| crystal | space group | system | functional | frequency below which heat is carried (50%) [cm-1] | frequency below which heat is carried (90%) [cm-1] |
|---|---|---|---|---|---|
| Ca5Al2P6 | Pbam | at 600 K | r²SCAN | 71 | 184 |
| orthorhombic Sr2Ge | Pnma, #62 | 600 K | r²SCAN | 39 | 114 |
| Y2GeO4(CO3) | P-1, #2 | 600 K | r²SCAN | 64 | 236 |
| lanthanum palladium oxide (La3PdO6) | R-3, #148 | 600 K | r²SCAN | 45 | 140 |
| copper mercury oxide (Cu2HgO4) | I4_1/a, #88 | 300 K | r²SCAN | 47 | 217 |
| GeTeSe | P1, #1 | 300 K | r2SCAN+rVV10 | 38 | 83 |
| sodalite-type Li4Be3(AsO4)3Cl | - | 600 K | r²SCAN | 53 | 104 |
| ScSi4B18C | C2/m | at 300 K | r²SCAN | 115 | 343 |
| D019 Fe3Ge | P63/mmc | at 300 K | r²SCAN | 103 | 197 |
| Ba2ZnRhO6 | Fm-3m | at 600 K | r²SCAN | 78 | 398 |
| zinc manganese sulfide (Zn4MnS5) | P3m1, #156 | 300 K | r²SCAN | 50 | 103 |
| ScAlCO | R-3m | at 600 K | r²SCAN | 99 | 325 |
| Nd2HfS5 | Pnma | at 300 K | r²SCAN | 44 | 111 |
| LiSr2Fe2N3 | C2/c | at 600 K | r²SCAN | 68 | 163 |
| lead bismuth telluride (PbBi4Te7) | P-3m1, #164 | 300 K | r2SCAN+rVV10 | 26 | 83 |
| strontium magnesium selenide (SrMgSe2) | R-3m, #166 | 300 K | r2SCAN+rVV10 | 77 | 141 |
| Sn3Ge | P-4m2 | at 600 K | r²SCAN | 34 | 80 |
| SrGeF | R-3m, #166 | 600 K | r²SCAN | 64 | 127 |
| alpha-Mg2V2O7 | - | 300 K | r²SCAN | 74 | 152 |
| TiCr2 | Fd-3m | at 300 K | r²SCAN | 157 | 257 |
| Hf2N2S | Immm, #71 | 600 K | r²SCAN | 64 | 481 |
| MnSO4 | Cmcm | at 600 K | r2SCAN+U | 77 | 222 |
| ordered GaSe0.5S0.5 | P-3m1, #164 | 600 K | r2SCAN+rVV10 | 59 | 118 |
| 2H-CuAlO2 | P6_3/mmc, #194 | 600 K | r²SCAN | 161 | 436 |
| Na2HPO4·H2O | P-1, #2 | 300 K | r²SCAN | 57 | 168 |
| titanium vanadium oxide (TiV2O4) | Fd-3m, #227 | 600 K | r2SCAN+U | 95 | 218 |
| Ba2Y(CO3)2F3 | Pbcn, #60 | 300 K | r²SCAN | 41 | 103 |
| holmium copper antimonide (Ho3Cu3Sb4) | I-43d, #220 | 600 K | r²SCAN | 33 | 107 |
| GeS2 | Ibam, #72 | 600 K | r2SCAN+rVV10 | 102 | 234 |
| Sr2BN2I | P2_1/m, #11 | 300 K | r²SCAN | 44 | 128 |
| TaO2I | Cmcm, #63 | 300 K | r2SCAN+rVV10 | 76 | 243 |
| layered LiCrO2 | R-3m | at 300 K | r2SCAN+U | 173 | 312 |